Simulation summary

DFT-r2SCAN predicts that a (100)-oriented surface of TiW intermetallic (space group #11) (terminated by Ti over W, Ti and W) has an E_vac − E_F of 3.6 eV.
DFT-r2SCAN gives a neutral F-site vacancy (VF) in rutile-type PdF2 (space group #136) (F-rich) a formation energy of 3.9 eV.
DFT-HSE06 predicts that an interstitial H atom (H_i) in Y4Ti3GeO14 (space group #166) has a transition level ε(-/+) measured from the VBM of 3.66 eV and a transition level ε(-/+) measured down from the CBM of 0.83 eV.
r2SCAN+rVV10 predicts that a (311)-oriented surface of vacancy-ordered double perovskite K2SnBr6 (space group #225) (terminated by Br (out of KBr3) over KBr2 (out of KBr3) and Sn, from the bulk band edges) has a VBM depth below vacuum of 6.9 eV.
r2SCAN with HSE06 band edges predicts that antisite Ta on the Li sublattice (TaLi) in lithium tantalum oxide LiTa3O8 (space group #15) (remark: further charges may be stable) has a number of unpaired electrons in the +4 charge state of 0.00, a number of unpaired electrons in the +3 charge state of 1 and a number of unpaired electrons in the +2 charge state of 0.00.
r2SCAN+rVV10 predicts that a (100)-oriented surface of antiperovskite Sr3SnO (space group #221) (terminated by half a layer of Sr2O over SrSn) has an isotropic part of the surface stress tensor (positive for tension) of 0.7 N/m.
DFT-HSE06 predicts that a (11-20)-oriented surface of barium calcium palladium oxide Ba3CaPdO6 (space group #167) (terminated by 2 Ba over 2 O, from the bulk band edges) has a VBM depth below vacuum of 4.2 eV.
DFT-r2SCAN gives the (001) surface of ScVO4 (space group Cmcm) (ending in half a plane of Sc over O) an isotropic part of the surface stress tensor (positive for tension) of -0.3 N/m.